| formula | symmetry | system | theory | remark | result | experiment |
|---|---|---|---|---|---|---|
| Sc7In2B10Bi | No. 156 | - | r2SCAN | - | net spin moment 0.00 Bohr magnetons per atom | - |
| KGdO2 | No. 166 | (10-14) surface | r2SCAN | - | valence band maximum below the vacuum level 3.73 eV | - |
| ZrSi | No. 63 | spin-restricted | r2SCAN | - | density ρ 5.43 g/cm³; crystal binding energy relative to isolated atoms 6.06 eV per atom; N(EF) 0.354 per eV per atom | ZrSi (phase not stated): density = 5.65 g/cm³ (X-ray density) |
| CaZn(CO3)2 | R-3 | - | r2SCAN | - | formation enthalpy -2.00 eV per atom | - |
| MgBe4Ga2Si2N8 | No. 13 | - | HSE06 | - | computed smallest direct band-gap energy Eg,dir 4.07 eV | - |
| NaB3N | No. 164 | (0001) surface | r2SCAN | - | γ_surf 0.39 J/m2 | - |
| Sc2Co3Ga | No. 194 | - | PBEsol | - | net spin moment 0.00 Bohr magnetons per atom | - |
| Zr4N5H | No. 8 | - | PBEsol | - | shear modulus G 123 GPa; Young's modulus 306 GPa | - |
| CaPd3Be2 | No. 191 | - | r2SCAN | - | V/N 15.0 Å^3/atom | - |
| Co3SeS5 | No. 4 | - | r2SCAN | - | shear modulus G 61 GPa; Young's modulus 155 GPa | - |
| Ta3Co4Be7B | No. 225 | (111) surface, spin-restricted | r2SCAN | - | γ_surf 3.07 J/m2 | - |
| Pb16PtZr16O47 | No. 1 | (110) surface | r2SCAN | may be polar | γ_surf 0.89 J/m2 | - |
| Na3Pd4Sc3Te14 | No. 160 | - | r2SCAN+rVV10 | - | bulk modulus B0 45 GPa | - |
| CoMnO2 | No. 166 | u: Mn 4 | r2SCAN+U with 4 eV on Mn | - | OER overpotential 0.56 V; reaction Gibbs energy ΔG of the OH-to-O step 1.79 eV; free energy of adsorption ΔG_ads of OH 1.39 eV | - |
| Ti24Nb25Ge23 | No. 6 | neutral Nb-site vacancy (V_Nb), in the niobium-rich limit | r2SCAN | - | formation enthalpy 0.43 eV | - |
| Ni5ZnGe3 | No. 193 | - | r2SCAN | - | bulk modulus B0 166 GPa | - |